Simulation summary

Within r2SCAN meta-GGA, barite-type BaSeO₄(001) surface is found to have a surface energy of 0.40 J m-2. Within r2SCAN meta-GGA, a film of PtY on a-Al₂O₃ (remark: a learned potential made the glass; this method failed a lab check: effective work function on HfO₂) is found to have an EWF of 3.44 eV. Within r2SCAN+rVV10, rhombohedral SrCN₂(112̄0) covered by cubic GaSb(110) is found to have a work of separation (WoS) of 0.695 J m-2, a shortest interfacial contact distance of 2.03 Å and an interface dipole barrier of 2.25 eV. Within a dielectric-dependent hybrid with spin–orbit coupling, the K₀.₅Na₀.₅NbO₃/La₀.₅Y₀.₅LuO₃ heterojunction, pseudomorphic on SrSnO₃(001) (remark: this method failed a lab check: barrier for electrons) is found to have a conduction band step from the first layer to the second layer of 3.79 eV. Within r2SCAN+rVV10, W(100) (Im3̄m) covered by hexagonal LiPd(101̄0), fit 3 is found to have a work of separation (WoS) of 3.83 J m-2, a shortest interfacial contact distance of 2.64 Å and a contact potential difference of 0.0111 eV. Within r2SCAN+rVV10, P-3m1 Ta2C(0001) on Fm-3m LiF(100), fit 2 (remark: this method failed a lab check: work of separation) is found to have a work of separation (WoS) of 0.633 J m-2. Fd-3m La2Hf2O7(110) on Fm-3m CdF2(110) was studied in r2SCAN+rVV10, where its work of separation (WoS) equals 1.36 J m-2, its shortest interfacial contact distance equals 2.11 Å and its interface dipole barrier equals 0.274 eV. Within r2SCAN+rVV10, orthorhombic P₂O₅(100) covered by cubic Ta(110) is found to have a shortest interfacial contact distance of 2.31 Å and an interface dipole barrier of 0.843 eV. orthorhombic MoO₃(100) deposited on cubic LaN(100) was studied in r2SCAN+rVV10 with HSE06 band edges, where its valence band step from the substrate to the film equals -2.03 eV and its conduction band step from the substrate to the film equals 0.535 eV. Within r2SCAN+rVV10, P6/mmm MgB2(0001) on P-3m1 SnSe2(0001), fit 2 is found to have a shortest interfacial contact distance of 2.34 Å and an interface dipole barrier of -1.02 eV. Within r2SCAN+rVV10 with HSE06 band edges, cubic Rb₂Te(110) deposited on cubic Si(100), fit 4 is found to have a valence band step from the substrate to the film of -1.20 eV and a conduction band step from the substrate to the film of 0.208 eV. Within r2SCAN+rVV10, hexagonal BN(0001) covered by hexagonal Ta₂GaC(0001) (remark: this method failed a lab check: work of separation) is found to have a work of separation (WoS) of 0.740 J m-2.